Simulation summary

| compound | space group | system | functional | remark | result |
|---|---|---|---|---|---|
| amorphous InGaZnO4 | - | In atom (with a share of the trapped electrons; neighbours O at 2.19, 2.25 and 2.28 Å; nearest metal In at 2.80 Å; 1.86 Å from the defect) at an O vacancy (charge 0; the missing O was bonded to 2 In and 1 Ga; nearest metals In at 1.9 Å, In at 1.9 Å, Ga at 3.0 Å, In at 3.1 Å and Ga at 3.5 Å) | LAK ΔSCF on r2SCAN geometries | not checked against measurements; a learned potential made the glass | ΔBE(In 3d) relative to the In mean in the defect-free film -0.15 eV |
| gas-phase reaction Ti(NMe2)2(OH)2 → Ti(NMe2)2(OH) + OH | - | - | PBE0-D3(BJ) | - | initial-state Ti-O bond length for the ligand that is lost 1.829 Å; total Wiberg-Mayer bond order to the leaving ligand 0.91; relaxed force constant of the cleaved bond, before cleavage 309 N/m; q$_{Bader}$(leaving ligand) in the reactant -0.63 e; vertical electronic dissociation energy (unrelaxed fragments) 502 kJ/mol |
| Ru(Me-amd)2(CO)2 adsorbed on Ru(0001) precovered with 12.6 Si per nm² | - | 1.59 nm² cell, Me-amd: N,N'-dimethylacetamidinate | r2SCAN+rVV10//rev-vdW-DF2 | the same calculation in rev-vdW-DF2 missed its lab check on clean surfaces; the surface itself rearranges; an adsorbed state may be short-lived; the layer has a lower arrangement that the search missed; the search may have missed a lower arrangement of the layer | adsorption energy (negative values indicate binding) -1.01 eV |
| β-Si$_{3}$N$_{4}$ | - | point defect O$_{N}$, charge -2, spin 1/2, on the N site with 3 Si at a mean 1.74 Å, about C1 symmetry, nucleus: Si with 4 N at 1.71 to 1.74 Å, 5.1 Å from the atom with the most spin | DD-PBE0 on HSE06 geometries | this charge is never the stable one | N↑ − N↓ in the atom's Voronoi cell 0.007 electrons |
| cubic Si | Fd$\bar{3}$m, cubic | cleavage on the (110) plane, 7.69 Å × 10.88 Å simulation cell, separated along a stepped cut | HSE06 on r2SCAN geometries | not checked against measurements | work of cleavage into two relaxed surfaces with the energetically most favourable structure found at the r2SCAN level 3.37 J/m2 |
| monoclinic HfO$_{2}$ | - | point defect Sn$_{Hf}$, total magnetic moment 0 μB for q = 0 and 1 μB for q = -1 | HISS | one charge is never the lowest (negative U); the host also self-traps holes; such values missed their lab check | photoluminescence linewidth at 0 K for recombination of a valence-band hole with the defect in charge state -1 0.66 eV |
| alpha-quartz SiO2 | P3221 | interstitial B, charge -1, C1 symmetry, local vibrational mode: the 2nd highest of 2, an asymmetric Si-B-Si stretch, in a phonon gap | r2SCAN | - | kinetic energy distribution (KED) fraction for the B atom in the defect 0.69; kinetic energy distribution (KED) fraction for one silicon atom 1.96 Å from the defect's boron 0.13; kinetic energy distribution (KED) fraction for one silicon atom 1.97 Å from the defect's boron 0.08; vibration angle of the defect's B atom with respect to the c-axis 64 ° |
| anatase TiO2 with 1 Si for Ti in 8 formula units | - | (001) film at -2% biaxial strain, space group P2, the ideal anatase cell's axes a ≤ b | LDA | not checked against measurements | cell parameter a 3.627 Å; unit-cell edge length b 3.627 Å; c lattice parameter 9.680 Å; V$_{cell}$/Z 31.82 Å^3; greatest deviation of any interaxial angle from 90° 0.9 ° |